At the rigid-ion Morse (force field) level, tetragonal CaSrSn2O6 (P4/mmm, tetragonal) (under 12 GPa) (remark: without LO-TO splitting) shows a maximum zone-center phonon frequency (no LO-TO splitting) of 932 cm-1.

According to PBE+D3(BJ), rhombohedral GaAlAsSb (R3m, rhombohedral) (remark: without LO-TO splitting) has a maximum zone-center phonon frequency (no LO-TO splitting) of 360 cm-1.

At the MACE-MPA-0 (machine-learned potential) level, BaSr2Ru3O9 (P4/mmm) (remark: without LO-TO splitting) shows a maximum zone-center phonon frequency (no LO-TO splitting) of 610 cm-1.

At the rigid-ion Morse (force field) level, orthorhombic GeSnO4 (Cmmm, orthorhombic) (remark: without LO-TO splitting) shows a maximum zone-center phonon frequency (no LO-TO splitting) of 917 cm-1.

According to MACE-MPA-0 (machine-learned potential), Al4PAs2Sb (R3m) (-0.5% uniaxial strain along [0001]) (remark: without LO-TO splitting) has a maximum zone-center phonon frequency (no LO-TO splitting) of 407 cm-1.

According to MACE-MPA-0 (machine-learned potential), monoclinic CsNiAs2Te7 (C2, monoclinic) (remark: doubtful: it relaxed to a cell whose proportions differ from the given one's by over 8%; without LO-TO splitting) has a maximum zone-center phonon frequency (no LO-TO splitting) of 176 cm-1.

At the PET-OMAD-S (machine-learned potential) level, orthorhombic In3AlNSb3 (Pmm2, orthorhombic) (remark: without LO-TO splitting) shows a maximum zone-center phonon frequency (no LO-TO splitting) of 350 cm-1.

At the PBEsol level, trigonal WMo2 (P-3m1, trigonal) ((0001)-plane biaxial strain: -1%) (remark: without LO-TO splitting) shows a maximum zone-center phonon frequency (no LO-TO splitting) of 250 cm-1.